Computed values

compound	symmetry	system	method	remark	result	measured
V<sub>2</sub>SSe<sub>2</sub>Te	#156	-	PBE+D3(BJ)	-	density of states within about 0.2 eV of the Fermi energy 0.512 states/eV per atom; spin polarization near the Fermi level -46.10 %; largest local spin magnetic moment μ<sub>spin</sub> 0.848 μB	-
TiMoSe<sub>2</sub>S<sub>2</sub>	#187	-	r²SCAN	-	density of states within about 0.2 eV of the Fermi energy 0.106 states/eV per atom	-
Ba<sub>2</sub>LaIrO<sub>6</sub>	#148	(0001)-plane biaxial strain: +2.4%	rSCAN	-	density of states within about 0.2 eV of the Fermi energy 0.276 states/eV per atom; spin polarization near the Fermi level -99.97 %; largest local spin magnetic moment μ<sub>spin</sub> 1.209 μB	-
Li<sub>2</sub>CdPb	#216	-	GGA-PBEsol	-	density of states within about 0.2 eV of the Fermi energy 0.162 states/eV per atom	-
Pb<sub>3</sub>Si	#187	-	vdW-DF-cx	-	density of states within about 0.2 eV of the Fermi energy 0.590 states/eV per atom	-
CdSnAs<sub>2</sub>	#160	-	PBE+D3(BJ)	-	density of states within about 0.2 eV of the Fermi energy 0.178 states/eV per atom; mean Fermi speed 3.768 10⁵ m/s	-
CuZnO<sub>2</sub>	#156	-	GGA-PBE	-	density of states within about 0.2 eV of the Fermi energy 0.702 states/eV per atom	-
InAlP<sub>2</sub>	#187	-	optB88-vdW	doubtful	density of states within about 0.2 eV of the Fermi energy 0.247 states/eV per atom	-
Ge<sub>3</sub>Si<sub>2</sub>C	#156	-	revPBE	-	density of states within about 0.2 eV of the Fermi energy 0.078 states/eV per atom	-
fcc Ti	-	-	GGA-PBE	-	density of states within about 0.2 eV of the Fermi energy 1.724 states/eV per atom; mean Fermi speed 3.372 10⁵ m/s; Voigt–Reuss–Hill shear modulus 36.69 GPa; Hill-averaged Young's modulus 98.84 GPa; c<sub>11</sub> 132.5 GPa; c<sub>12</sub> 95.38 GPa	Ti (hcp, P63/mmc): Young's modulus 110 GPa; Ti (α (hcp), P63/mmc): shear modulus 44 GPa (293 K)
Hf<sub>3</sub>Se<sub>5</sub>Te	#156	-	r2SCAN+D3(BJ)	doubtful	density of states within about 0.2 eV of the Fermi energy 0.078 states/eV per atom	-
Hf<sub>2</sub>Ti<sub>7</sub>	#38	+2% strain applied along the [100] axis	AM05	-	density of states within about 0.2 eV of the Fermi energy 0.962 states/eV per atom; elastic strain energy 4.731 meV/atom; uniaxial stress (tension positive) 4.351 GPa	-
Co<sub>2</sub>PdSi<sub>6</sub>	#164	-	GGA-PBEsol	-	density of states within about 0.2 eV of the Fermi energy 0.249 states/eV per atom	-
Hf<sub>5</sub>CN<sub>4</sub>	#166	(0001)-plane biaxial strain: +1.5%	r²SCAN	-	density of states within about 0.2 eV of the Fermi energy 0.264 states/eV per atom	-
ScTaGa2	Pmmm	-	GGA-PBEsol	-	density of states within about 0.2 eV of the Fermi energy 0.617 states/eV per atom; mean Fermi speed 4.221 10⁵ m/s	-
FePt<sub>2</sub>	#164	-	PW91	-	density of states within about 0.2 eV of the Fermi energy 0.793 states/eV per atom; mean Fermi speed 4.924 10⁵ m/s; spin polarization near the Fermi level -34.81 %; largest local spin magnetic moment μ<sub>spin</sub> 3.009 μB	-
orthorhombic Cu<sub>2</sub>GeSe<sub>3</sub>	-	(001)-plane biaxial strain: -1%	r²SCAN	-	density of states within about 0.2 eV of the Fermi energy 0.119 states/eV per atom; elastic strain energy 1.161 meV/atom; average in-plane stress (tensile positive) -0.804 GPa	-
In<sub>2</sub>NSb	#8	-	r²SCAN	-	density of states within about 0.2 eV of the Fermi energy 0.154 states/eV per atom	-
Mn<sub>6</sub>O	#162	+1% strain applied along the [0001] axis	GGA-PBEsol	-	density of states within about 0.2 eV of the Fermi energy 1.182 states/eV per atom; elastic strain energy 1.023 meV/atom; uniaxial stress (tension positive) 2.988 GPa	-
YMn2Ge2C	P4/mmm, no. 123	shear strain of +2.25% between the [100] and [001] directions	GGA-PBE	-	density of states within about 0.2 eV of the Fermi energy 0.636 states/eV per atom; spin polarization near the Fermi level -22.10 %; largest local spin magnetic moment μ<sub>spin</sub> 0.632 μB; elastic strain energy 1.758 meV/atom; stress in shear 1.782 GPa	-
Ca<sub>2</sub>Ge	#194	pressure: 4 GPa	TPSS	-	density of states within about 0.2 eV of the Fermi energy 0.077 states/eV per atom	-
InNaO	#123	-	GGA-PBE	-	density of states within about 0.2 eV of the Fermi energy 0.218 states/eV per atom	-
Ti<sub>3</sub>Hf<sub>2</sub>C<sub>2</sub>N<sub>3</sub>	#160	(0001)-plane biaxial strain: +2.4%	GGA-PBE	-	density of states within about 0.2 eV of the Fermi energy 0.299 states/eV per atom; elastic strain energy 20.34 meV/atom; average in-plane stress (tensile positive) 12.33 GPa	-
AuCuSn<sub>8</sub>	#21	+2% strain applied along the [100] axis	GGA-PBE	doubtful	density of states within about 0.2 eV of the Fermi energy 0.458 states/eV per atom	-